First-principles data

r2SCAN gives FeCo<sub>2</sub>B (Pnma, No. 62) a compression modulus of 233 GPa.
r2SCAN gives hexagonal Laves phase WBe<sub>2</sub> a compression modulus of 228 GPa.
PBEsol predicts that BiNiTe (Pmn2<sub>1</sub>, No. 31) has a compression modulus of 87 GPa.
r2SCAN predicts that Ba4SrO5 (I4/m) has a compression modulus of 78 GPa.